Calculated properties

Q: What does LAK give for TiPd2 (No. 139) (+2% [100] uniaxial strain)?
A: The density of electronic states g(E) within roughly 0.2 eV on either side of the Fermi level is 0.545 states/eV per atom, the mean carrier speed at the Fermi energy is 3.489 10⁵ m/s and the uniaxial stress (tension positive) is -1.091 GPa.

Q: What does r2SCAN meta-GGA give for zinc blende beryllium telluride (under biaxial strain of -1.2% in the (110) plane)?
A: The density is 5.089 g/cc, the avg. NN distance rNN is 2.430 Å, the shortest Te–X distance (X in the first shell) is 2.430 Å, the maximum first-shell bond length around tellurium is 2.445 Å and the lattice strain Δd/d0 of the (110) planes is 0.593 %.
As measured, unstrained BeTe (F-43m) has a density of 5.09 g/cm³.